DFT results

GaN (wurtzite), Mg content 12.5% and Ti content 12.5% of cation sites, fully relaxed, single Ga36Mg6Ti6N48 SQS
functional: DFT-LDA
remark: not checked against measurements
lattice constant a: 3.193 Å
lattice constant c: 5.132 Å

random zinc-blende Cd0.5Hg0.5Te alloy
functional: r²SCAN
lattice constant a: 6.565 Å
mean Cd-Te bond length: 2.839 Å
mean Hg-Te bond length: 2.846 Å

rock-salt Al0.75Sc0.25N with 18.8% Si substitution and 6.25% compensating cation vacancies (both per cation site), fully relaxed, single Al24Sc12Si9N48 SQS
functional: DFT-LDA
remark: not checked against measurements
lattice constant a: 4.124 Å

wurtzite GaN with Zn on 25% of the cation sites and W on 8.33% of the cation sites, stress-free, one quasi-random Ga32Zn12W4N48 cell
functional: DFT-LDA
remark: not checked against measurements
lattice constant a: 3.191 Å
lattice constant c: 5.183 Å